## a shorted capacitor of tetragonal (P4mm) KNbO3 (001) between Pd(001) electrodes, 16 cation planes thick, ending in NbO2 below and KO above, fcc Pd strained to fit the film, abrupt single-domain model, polarized toward the top interface, planes counted from the interface that the polarization points away from
r2SCAN+rVV10 results
remark: not checked against measurements
local cation–anion polar displacement normal to the interface at cation plane 13: 0.18 Å
local cation–anion polar displacement normal to the interface at cation plane 14: 0.12 Å
local cation–anion polar displacement normal to the interface at cation plane 15: 0.19 Å
local cation–anion polar displacement normal to the interface at cation plane 16: -0.07 Å

## P4mm PbTiO₃(001) slab between two RuO₂-terminated SrRuO₃(001) electrodes held at the same potential, 17 cation planes thick, ending in PbO, cubic perovskite SrRuO3 strained to fit the film, abrupt single-domain model, with Ba in place of all the outermost cations at its top interface, polarized toward the top interface, planes counted from the interface that the polarization points away from
r2SCAN+rVV10 results
remark: not checked against measurements
local cation–anion polar displacement normal to the interface at cation plane 13: 0.21 Å
local cation–anion polar displacement normal to the interface at cation plane 14: 0.18 Å
local cation–anion polar displacement normal to the interface at cation plane 15: 0.20 Å
local cation–anion polar displacement normal to the interface at cation plane 16: 0.16 Å
local cation–anion polar displacement normal to the interface at cation plane 17: 0.21 Å

## P4mm BaTiO₃(001) slab between two RuO₂-terminated SrRuO₃(001) electrodes held at the same potential, 17 cation planes thick, ending in BaO, cubic perovskite SrRuO3 strained to fit the film, abrupt single-domain model, with Pb in place of all the outermost cations at its top interface, polarized toward the top interface, planes counted from the interface that the polarization points away from
r2SCAN+rVV10 results
remark: not checked against measurements
local cation–anion polar displacement normal to the interface at cation plane 13: 0.07 Å
local cation–anion polar displacement normal to the interface at cation plane 14: 0.09 Å
local cation–anion polar displacement normal to the interface at cation plane 15: 0.07 Å
local cation–anion polar displacement normal to the interface at cation plane 16: 0.08 Å
local cation–anion polar displacement normal to the interface at cation plane 17: 0.08 Å

## a shorted capacitor of tetragonal (P4mm) BaTiO3 (001) between Fe(001) electrodes, 17 cation planes thick, ending in BaO, bcc Fe strained to fit the film, abrupt single-domain model, planes counted from the interface that the polarization points away from
r2SCAN+rVV10 results
remark: not checked against measurements
local cation–anion polar displacement normal to the interface at cation plane 13: 0.02 Å
local cation–anion polar displacement normal to the interface at cation plane 14: 0.01 Å
local cation–anion polar displacement normal to the interface at cation plane 15: -0.03 Å
local cation–anion polar displacement normal to the interface at cation plane 16: -0.02 Å
local cation–anion polar displacement normal to the interface at cation plane 17: -0.20 Å